Simulation summary

With the RPA on parting layers (on PBEsol's orbitals, with r²SCAN+rVV10's spacing and relaxation), we obtain for GeH$_{2}$TeO$_{6}$ in P1, no. 1 an exfoliation energy per unit area at the RPA level of 36.1 meV/Å².
With the RPA on parting layers (on PBEsol's orbitals, with r²SCAN+D4's spacing and relaxation), we obtain for Cd(NH3)2F2 in C2/m an exfoliation energy per unit area at the RPA level of 53.6 meV/Å².
With the RPA on parting layers (on PBEsol's orbitals, with r²SCAN+rVV10's spacing and relaxation), we obtain for WONH in P3m1 an exfoliation energy per unit area at the RPA level of 68.1 meV/Å².
With the RPA on parting layers (on PBEsol's orbitals, with r²SCAN+rVV10's spacing and relaxation), we obtain for vanadium antimonate in C2/c, no. 15 an exfoliation energy per unit area at the RPA level of 29.4 meV/Å².
With the RPA on parting layers (on PBEsol's orbitals, with r²SCAN+D4's spacing and relaxation), we obtain for Al<sub>2</sub>BiF<sub>3</sub>O<sub>3</sub> in #185 an exfoliation energy per unit area at the RPA level of 50.2 meV/Å².
With the RPA on parting layers (on PBEsol's orbitals, with r²SCAN+D4's spacing and relaxation), we obtain for lithium hafnium chloride in R-3, no. 148 an exfoliation energy per unit area at the RPA level of 9.1 meV/Å².
Calculations on rhombohedral molybdenum disulfide with the RPA on parting layers (on PBEsol's orbitals, with rev-vdW-DF2's spacing and relaxation) yield an exfoliation energy per unit area at the RPA level of 22.2 meV/Å².
Calculations on W$_{2}$Re$_{3}$O$_{2}$N$_{8}$H$_{5}$ in Cm, no. 8 with the RPA on parting layers (on PBEsol's orbitals, with r²SCAN+rVV10's spacing and relaxation) yield an exfoliation energy per unit area at the RPA level of 63.7 meV/Å².
Calculations on NaAlSnP$_{2}$ in R3m, no. 160 with the RPA on parting layers (on PBEsol's orbitals, with r²SCAN+rVV10's spacing and relaxation) yield an exfoliation energy per unit area at the RPA level of 78.0 meV/Å².
Calculations on Sc$_{2}$Ge$_{2}$S$_{5}$ in P-3m1, no. 164 with the RPA on parting layers (on PBEsol's orbitals, with r²SCAN+rVV10's spacing and relaxation) yield an exfoliation energy per unit area at the RPA level of 14.6 meV/Å².
With the RPA on parting layers (on PBEsol's orbitals, with r²SCAN+D3's spacing and relaxation), we obtain for titanium trisulfide in P2$_{1}$/m, no. 11 an exfoliation energy per unit area at the RPA level of 19.8 meV/Å².
With the RPA on parting layers (on PBEsol's orbitals, with r²SCAN+rVV10's spacing and relaxation), we obtain for LaBiOS2 in P21/m an exfoliation energy per unit area at the RPA level of 32.9 meV/Å².
Calculations on SiPCl in R3m with the RPA on parting layers (on PBEsol's orbitals, with r²SCAN+rVV10's spacing and relaxation) yield an exfoliation energy per unit area at the RPA level of 10.9 meV/Å².
Calculations on LiSbS$_{2}$ in C2/m, no. 12 with the RPA on parting layers (on PBEsol's orbitals, with r²SCAN+D4's spacing and relaxation) yield an exfoliation energy per unit area at the RPA level of 47.8 meV/Å².
Calculations on BiCu$_{2}$SbS$_{4}$ in Pmn2$_{1}$, no. 31 with the RPA on parting layers (on PBEsol's orbitals, with r²SCAN+D4's spacing and relaxation) yield an exfoliation energy per unit area at the RPA level of 57.3 meV/Å².